Computed values

1. amorphous InGaZnO₄ bearing 6.9 OH groups per square nanometer, surface O atom (bonded to Ga, and to Si of the adsorbate; level with the adsorbate-free surface's top heavy atom) beside the adsorbed product of the step O-SiH3* + H2O → O-SiH2(OH)* + H2 (earlier: SiH3(NiPr2) binds at O-H and loses NiPr2 as HNiPr2), adsorbed at an areal density of 0.86/nm²: r2SCAN+rVV10 (remark: one small patch, and a learned potential made the glass; the surface is metastable, as it has a lower form; the product may have lower forms) O-Ga bond distance 1.79 angstrom, surface–adsorbate O–Si bond length 1.62 angstrom